First-principles data

| Formula | Case | Method | Remark | Result |
|---|---|---|---|---|
| N on O's site in amorphous In-Ga-Zn oxide (In:Ga:Zn = 1:1:2) | at an O site originally bonded to Ga at 1.90 Å, Zn at 2.08 Å, In at 2.09 Å, Zn at 2.25 Å | DD-PBE0 | a learned potential made the glass; not checked against measurements, and a related check on crystals missed; one site in one model | ΔE_rxn of O vacancy filling (½N2 reference, charge 0 → -1, EF = EC, negative when favored) -0.39 eV; ΔE_rxn of O vacancy filling (½N2 reference, charge +2 → -1, EF = EC, negative when favored) -1.42 eV |
| F_O defect in a-In-Ga-Zn-O with a cation ratio of In:Ga:Zn = 2:1:3 | at an O site originally bonded to Zn at 1.88 Å, Zn at 1.92 Å, In at 2.04 Å | r²SCAN | a learned potential made the glass; not checked against measurements; one site in one model | ΔE_rxn of O vacancy filling (½F2 reference, charge 0 → +1, EF = EC, negative when favored) -4.47 eV; ΔE_rxn of O vacancy filling (½F2 reference, charge +2 → +1, EF = EC, negative when favored) -4.47 eV |
| Cl dopant at the O site of amorphous In-Ga-O with cation ratio In:Ga = 1:1 | at an O site originally bonded to Ga at 1.83 Å, In at 2.11 Å, In at 2.16 Å | HSE06 (relaxed in HSE06) | a learned potential made the glass; not checked against measurements; one site in one model | ΔE_rxn of O vacancy filling (½Cl2 reference, charge 0 → +1, EF = EC, negative when favored) -1.91 eV; ΔE_rxn of O vacancy filling (½Cl2 reference, charge +2 → +1, EF = EC, negative when favored) -2.78 eV |
| N_O defect in a-In-Ga-Zn-O with a cation ratio of In:Ga:Zn = 3:1:2 | at an O site originally bonded to Ga at 1.95 Å, In at 2.08 Å, In at 2.19 Å, In at 2.27 Å | r²SCAN | a learned potential made the glass; not checked against measurements, and a related check on crystals missed; one site in one model | ΔE_rxn of O vacancy filling (½N2 reference, charge 0 → -1, EF = EC, negative when favored) 0.85 eV; ΔE_rxn of O vacancy filling (½N2 reference, charge +2 → -1, EF = EC, negative when favored) 0.04 eV |
| N dopant at the O site of amorphous In-Zn-O with cation ratio In:Zn = 5:1 | at an O site originally bonded to Zn at 1.93 Å, In at 2.10 Å, In at 2.14 Å | DD-PBE0 | a learned potential made the glass; not checked against measurements, and a related check on crystals missed; one site in one model | ΔE_rxn of O vacancy filling (½N2 reference, charge 0 → -1, EF = EC, negative when favored) 1.02 eV; ΔE_rxn of O vacancy filling (½N2 reference, charge +2 → -1, EF = EC, negative when favored) 1.92 eV |
| N_O defect in a-In-Ga-Zn-O with a cation ratio of In:Ga:Zn = 4:2:3 | at an O site originally bonded to Ga at 1.85 Å, In at 2.09 Å, In at 2.14 Å | HSE06 (relaxed in HSE06) | a learned potential made the glass; not checked against measurements, and a related check on crystals missed; one site in one model; includes a lasting rearrangement of the glass | ΔE_rxn of O vacancy filling (½N2 reference, charge 0 → -1, EF = EC, negative when favored) 0.68 eV; ΔE_rxn of O vacancy filling (½N2 reference, charge +2 → -1, EF = EC, negative when favored) 0.72 eV |
| N_O defect in a-In-Ga-Zn-O with a cation ratio of In:Ga:Zn = 3:2:1 | at an O site originally bonded to Ga at 1.88 Å, Zn at 2.15 Å, In at 2.17 Å, Ga at 2.25 Å | DD-PBE0 | a learned potential made the glass; not checked against measurements, and a related check on crystals missed; one site in one model | ΔE_rxn of O vacancy filling (½N2 reference, charge 0 → -1, EF = EC, negative when favored) -0.03 eV; ΔE_rxn of O vacancy filling (½N2 reference, charge +2 → -1, EF = EC, negative when favored) -1.17 eV |
| N on O's site in amorphous In-Ga oxide (In:Ga = 1:5) | at an O site originally bonded to Ga at 1.82 Å, Ga at 1.85 Å, In at 2.13 Å | r²SCAN | a learned potential made the glass; not checked against measurements, and a related check on crystals missed; one site in one model | ΔE_rxn of O vacancy filling (½N2 reference, charge 0 → -1, EF = EC, negative when favored) -0.30 eV; ΔE_rxn of O vacancy filling (½N2 reference, charge +2 → -1, EF = EC, negative when favored) -1.79 eV |
| F_O defect in a-In-Ga-Zn-O with a cation ratio of In:Ga:Zn = 3:1:1 | at an O site originally bonded to In at 2.03 Å, In at 2.06 Å, In at 2.09 Å | HISS | a learned potential made the glass; not checked against measurements; one site in one model | ΔE_rxn of O vacancy filling (½F2 reference, charge 0 → +1, EF = EC, negative when favored) -4.65 eV; ΔE_rxn of O vacancy filling (½F2 reference, charge +2 → +1, EF = EC, negative when favored) -5.02 eV |
| N_O defect in a-In-Ga-Zn-O with a cation ratio of In:Ga:Zn = 2:1:2 | at an O site originally bonded to Zn at 2.01 Å, In at 2.08 Å, In at 2.19 Å, In at 2.24 Å | HSE06 | a learned potential made the glass; not checked against measurements, and a related check on crystals missed; one site in one model | ΔE_rxn of O vacancy filling (½N2 reference, charge 0 → -1, EF = EC, negative when favored) 0.28 eV; ΔE_rxn of O vacancy filling (½N2 reference, charge +2 → -1, EF = EC, negative when favored) -1.03 eV |
| N on O's site in amorphous InGaZnO4 | at an O site originally bonded to Ga at 1.83 Å, Zn at 1.93 Å, Zn at 1.96 Å | HISS | a learned potential made the glass; not checked against measurements, and a related check on crystals missed; one site in one model | ΔE_rxn of O vacancy filling (½N2 reference, charge 0 → -1, EF = EC, negative when favored) -0.09 eV; ΔE_rxn of O vacancy filling (½N2 reference, charge +2 → -1, EF = EC, negative when favored) -0.19 eV |
| F_O defect in a-In-Ga-Zn-O with a cation ratio of In:Ga:Zn = 5:1:3 | at an O site originally bonded to Zn at 1.90 Å, Zn at 2.10 Å, In at 2.11 Å, In at 2.15 Å | HSE06 (relaxed in HSE06) | a learned potential made the glass; not checked against measurements; one site in one model | ΔE_rxn of O vacancy filling (½F2 reference, charge +2 → +1, EF = EC, negative when favored) -4.48 eV |
| F_O defect in a-In-Ga-Zn-O with a cation ratio of In:Ga:Zn = 1:3:2 | at an O site originally bonded to Ga at 1.86 Å, Ga at 1.89 Å, In at 2.19 Å | HSE06 | a learned potential made the glass; not checked against measurements; one site in one model | ΔE_rxn of O vacancy filling (½F2 reference, charge 0 → +1, EF = EC, negative when favored) -4.23 eV; ΔE_rxn of O vacancy filling (½F2 reference, charge +2 → +1, EF = EC, negative when favored) -5.16 eV |
| Cl on O's site in amorphous In-Ga-Zn oxide (In:Ga:Zn = 1:4:1) | at an O site originally bonded to Ga at 1.82 Å, Zn at 1.96 Å, In at 2.08 Å | HSE06 | a learned potential made the glass; not checked against measurements; one site in one model | ΔE_rxn of O vacancy filling (½Cl2 reference, charge 0 → +1, EF = EC, negative when favored) -1.11 eV; ΔE_rxn of O vacancy filling (½Cl2 reference, charge +2 → +1, EF = EC, negative when favored) -2.82 eV |
| N dopant at the O site of amorphous In-Zn-O with cation ratio In:Zn = 2:1 | at an O site originally bonded to Zn at 2.09 Å, In at 2.15 Å, In at 2.17 Å, In at 2.21 Å | HSE06 | a learned potential made the glass; not checked against measurements, and a related check on crystals missed; one site in one model | ΔE_rxn of O vacancy filling (½N2 reference, charge +2 → -1, EF = EC, negative when favored) 1.29 eV |
| N on O's site in amorphous In-Ga oxide (In:Ga = 3:1) | at an O site originally bonded to Ga at 1.89 Å, Ga at 1.98 Å, In at 2.15 Å, In at 2.45 Å | DD-PBE0 | a learned potential made the glass; not checked against measurements, and a related check on crystals missed; one site in one model | ΔE_rxn of O vacancy filling (½N2 reference, charge 0 → -1, EF = EC, negative when favored) -0.25 eV; ΔE_rxn of O vacancy filling (½N2 reference, charge +2 → -1, EF = EC, negative when favored) 0.76 eV |
| F_O defect in a-In-Ga-Zn-O with a cation ratio of In:Ga:Zn = 2:1:1 | at an O site originally bonded to Zn at 1.99 Å, Zn at 2.02 Å, In at 2.15 Å, In at 2.17 Å | HSE06 (relaxed in HSE06) | a learned potential made the glass; not checked against measurements; one site in one model | ΔE_rxn of O vacancy filling (½F2 reference, charge 0 → +1, EF = EC, negative when favored) -4.65 eV; ΔE_rxn of O vacancy filling (½F2 reference, charge +2 → +1, EF = EC, negative when favored) -5.27 eV |
| N on O's site in amorphous Ga2O3 | at an O site originally bonded to Ga at 1.83 Å, Ga at 1.93 Å, Ga at 1.95 Å | HSE06 | a learned potential made the glass; not checked against measurements, and a related check on crystals missed; one site in one model | ΔE_rxn of O vacancy filling (½N2 reference, charge 0 → -1, EF = EC, negative when favored) -1.41 eV; ΔE_rxn of O vacancy filling (½N2 reference, charge +2 → -1, EF = EC, negative when favored) -2.54 eV |
| N dopant at the O site of amorphous In-Zn-O with cation ratio In:Zn = 1:2 | at an O site originally bonded to Zn at 1.95 Å, Zn at 2.03 Å, In at 2.12 Å, In at 2.51 Å | r²SCAN | a learned potential made the glass; not checked against measurements, and a related check on crystals missed; one site in one model | ΔE_rxn of O vacancy filling (½N2 reference, charge 0 → -1, EF = EC, negative when favored) 1.18 eV; ΔE_rxn of O vacancy filling (½N2 reference, charge +2 → -1, EF = EC, negative when favored) 2.02 eV |
| N dopant at the O site of amorphous Ga-Zn-O with cation ratio Ga:Zn = 1:2 | at an O site originally bonded to Ga at 1.89 Å, Zn at 1.96 Å, Zn at 2.01 Å, Zn at 2.02 Å | HISS | a learned potential made the glass; not checked against measurements, and a related check on crystals missed; one site in one model | ΔE_rxn of O vacancy filling (½N2 reference, charge 0 → -1, EF = EC, negative when favored) -0.42 eV; ΔE_rxn of O vacancy filling (½N2 reference, charge +2 → -1, EF = EC, negative when favored) -1.60 eV |
| N dopant at the O site of amorphous In-Zn-O with cation ratio In:Zn = 1:1 | at an O site originally bonded to Zn at 1.97 Å, In at 2.17 Å, In at 2.17 Å, In at 2.22 Å | HISS | a learned potential made the glass; not checked against measurements, and a related check on crystals missed; one site in one model | ΔE_rxn of O vacancy filling (½N2 reference, charge 0 → -1, EF = EC, negative when favored) 0.08 eV; ΔE_rxn of O vacancy filling (½N2 reference, charge +2 → -1, EF = EC, negative when favored) 0.33 eV |
| Cl on O's site in amorphous In-Ga oxide (In:Ga = 2:1) | at an O site originally bonded to Ga at 1.87 Å, Ga at 1.89 Å, In at 2.41 Å, In at 2.47 Å | HSE06 (relaxed in HSE06) | a learned potential made the glass; not checked against measurements; one site in one model | ΔE_rxn of O vacancy filling (½Cl2 reference, charge 0 → +1, EF = EC, negative when favored) -1.77 eV |
| N_O defect in a-In-Ga-Zn-O with a cation ratio of In:Ga:Zn = 5:1:6 | at an O site originally bonded to Zn at 1.99 Å, In at 2.05 Å, Zn at 2.12 Å, In at 2.31 Å | HSE06 (relaxed in HSE06) | a learned potential made the glass; not checked against measurements, and a related check on crystals missed; one site in one model | ΔE_rxn of O vacancy filling (½N2 reference, charge 0 → -1, EF = EC, negative when favored) 1.36 eV; ΔE_rxn of O vacancy filling (½N2 reference, charge +2 → -1, EF = EC, negative when favored) 0.83 eV |
| F dopant at the O site of amorphous Ga-Zn-O with cation ratio Ga:Zn = 1:5 | at an O site originally bonded to Ga at 1.80 Å, Ga at 1.82 Å, Zn at 1.96 Å | HSE06 | a learned potential made the glass; not checked against measurements; one site in one model; a lower form of another sort isn't counted | ΔE_rxn of O vacancy filling (½F2 reference, charge 0 → +1, EF = EC, negative when favored) -3.27 eV; ΔE_rxn of O vacancy filling (½F2 reference, charge +2 → +1, EF = EC, negative when favored) -4.90 eV |
| N dopant at the O site of amorphous Ga-Zn-O with cation ratio Ga:Zn = 1:1 | at an O site originally bonded to Ga at 1.80 Å, Zn at 1.85 Å, Zn at 1.96 Å | HISS | a learned potential made the glass; not checked against measurements, and a related check on crystals missed; one site in one model | ΔE_rxn of O vacancy filling (½N2 reference, charge 0 → -1, EF = EC, negative when favored) -0.11 eV; ΔE_rxn of O vacancy filling (½N2 reference, charge +2 → -1, EF = EC, negative when favored) -2.38 eV |
| N dopant at the O site of amorphous Ga-Zn-O with cation ratio Ga:Zn = 2:1 | at an O site originally bonded to Ga at 1.85 Å, Ga at 2.03 Å, Zn at 2.12 Å, Zn at 2.15 Å | DD-PBE0 | a learned potential made the glass; not checked against measurements, and a related check on crystals missed; one site in one model | ΔE_rxn of O vacancy filling (½N2 reference, charge 0 → -1, EF = EC, negative when favored) -1.11 eV; ΔE_rxn of O vacancy filling (½N2 reference, charge +2 → -1, EF = EC, negative when favored) -2.84 eV |
| F on O's site in amorphous In-Ga-Zn oxide (In:Ga:Zn = 1:3:6) | at an O site originally bonded to Ga at 1.85 Å, Zn at 1.96 Å, Zn at 2.05 Å, In at 2.63 Å | DD-PBE0 | a learned potential made the glass; not checked against measurements; one site in one model | ΔE_rxn of O vacancy filling (½F2 reference, charge 0 → +1, EF = EC, negative when favored) -3.79 eV; ΔE_rxn of O vacancy filling (½F2 reference, charge +2 → +1, EF = EC, negative when favored) -4.64 eV |
| F_O defect in a-In-Ga-Zn-O with a cation ratio of In:Ga:Zn = 2:3:1 | at an O site originally bonded to Ga at 1.95 Å, Ga at 2.12 Å, In at 2.13 Å, In at 2.30 Å | HISS | a learned potential made the glass; not checked against measurements; one site in one model | ΔE_rxn of O vacancy filling (½F2 reference, charge 0 → +1, EF = EC, negative when favored) -4.66 eV; ΔE_rxn of O vacancy filling (½F2 reference, charge +2 → +1, EF = EC, negative when favored) -5.90 eV |
| Cl_O defect in a-In-Ga-Zn-O with a cation ratio of In:Ga:Zn = 4:1:1 | at an O site originally bonded to In at 2.12 Å, In at 2.15 Å, In at 2.17 Å, In at 2.20 Å | HSE06 (relaxed in HSE06) | a learned potential made the glass; not checked against measurements; one site in one model | ΔE_rxn of O vacancy filling (½Cl2 reference, charge 0 → +1, EF = EC, negative when favored) -1.48 eV; ΔE_rxn of O vacancy filling (½Cl2 reference, charge +2 → +1, EF = EC, negative when favored) -0.36 eV |
| F on O's site in amorphous In2O3 | at an O site originally bonded to In at 2.06 Å, In at 2.13 Å, In at 2.21 Å, In at 2.44 Å | r²SCAN | a learned potential made the glass; not checked against measurements; one site in one model | ΔE_rxn of O vacancy filling (½F2 reference, charge 0 → +1, EF = EC, negative when favored) -4.74 eV |